DFT results

HfSnSiGeO8 in Cmm2
functional: MACE-MPA-0 (machine-learned potential)
ΔEf: -2.43 eV per atom

Ti2Te2P in R-3m, sheet, 1 layer
functional: optB88-vdW
cleavage energy: 0.39 J/m2

ordered MoSe1.25S0.25Te0.5, two-dimensional structure
functional: HSE06
calculated band gap Eg: 1.85 eV

tetragonal O6ScSr2V in I4/m
functional: PW91
volume per atom: 12.5 Å^3/atom